r2SCAN predicts that the (0001) niobium germanium carbide MAX phase surface (space group P6₃/mmc, no. 194) has a surface energy of 2.46 J/m2.